Formula; Space group; Case; Functional; Remark; Quadrupole coupling eQVzz/h of ¹¹⁵In [MHz]; Net spin on the atom (in its Voronoi cell) [electrons]
bixbyite In2O3; Ia-3, #206; Au incorporated on the In sublattice, charge +1, spin 1/2, on the In site with 6 O at a mean 2.18 Å, about Ci symmetry, nucleus: In with 6 O at 2.11 to 2.23 Å, 3.84 Å from the atom with the most spin, mean of 2 alike; r²SCAN on HSE06 geometries; this charge is never the stable one; -132; 0.001